HSE predicts that substitutional Ta (TaSi) in diamond cubic Si (charge -1, spin 1, about Td symmetry, nucleus: Si with 4 Si at 2.36 Å, 6.67 Å from the atom with the most spin, mean of 12 alike) has a site spin magnetisation (Voronoi-cell integration) of 0.001 electrons.